DFT results

| Compound | Symmetry | System | Functional | Remark | Result |
|---|---|---|---|---|---|
| V₃S₂ | #139 | - | HSE06+D3(BJ) | doubtful: this method may have relaxed the cell to another structure than the given one | average DOS within approximately ±0.2 eV of the Fermi level 0.366 states/eV per atom |
| SnHf₂Se₄Te₂ | #156 | - | DFT (LDA) | - | average DOS within approximately ±0.2 eV of the Fermi level 0.191 states/eV per atom |
| WNb₂B₆ | #166 | with the lattice vectors of Mo₂WB₆ | HISS | - | average DOS within approximately ±0.2 eV of the Fermi level 0.319 states/eV per atom |
| Cu₂HfMg | #123 | - | HSE03 | - | average DOS within approximately ±0.2 eV of the Fermi level 0.583 states/eV per atom; avg. Fermi velocity v_F 4.927 10⁵ m/s |
| Cd2Sn2SeTe3 | R3m | on the lattice of Pb2Sn2SeTe3 | DFT-HSE06 | doubtful: the cells may differ in a second way, such as a distortion that only some of them made, so their differences needn't come from the stated change | average DOS within approximately ±0.2 eV of the Fermi level 0.025 states/eV per atom |
| nickel monosilicide | #59 | strained +3.38% in shear between [001] and [010] | WC | - | average DOS within approximately ±0.2 eV of the Fermi level 0.281 states/eV per atom; avg. Fermi velocity v_F 5.755 10⁵ m/s |
| In₂Pd | #225 | - | DFT-HSE06 | - | average DOS within approximately ±0.2 eV of the Fermi level 0.328 states/eV per atom; avg. Fermi velocity v_F 13.57 10⁵ m/s; Voigt–Reuss–Hill shear modulus 26.75 GPa; VRH-averaged elastic modulus E 72.68 GPa; C11 119.8 GPa; C12 68.59 GPa |
| RhRu₃ | #25 | - | DFT-HSE06 | - | average DOS within approximately ±0.2 eV of the Fermi level 0.728 states/eV per atom; avg. Fermi velocity v_F 6.002 10⁵ m/s |
| Rh₂Ru₄WTa | #123 | - | LAK | - | average DOS within approximately ±0.2 eV of the Fermi level 0.777 states/eV per atom |
| Pd₂La | #227 | - | optPBE-vdW | - | average DOS within approximately ±0.2 eV of the Fermi level 0.459 states/eV per atom |
| PdTa | #51 | - | rMS-RPBEl | - | average DOS within approximately ±0.2 eV of the Fermi level 0.943 states/eV per atom; avg. Fermi velocity v_F 3.648 10⁵ m/s |
| Cu₈Mn | #139 | with the lattice vectors of MnPt₈ | r2SCAN+rVV10 | - | average DOS within approximately ±0.2 eV of the Fermi level 0.372 states/eV per atom; spin polarization near the Fermi level -10.79 %; maximum local spin moment 4.419 Bohr magnetons |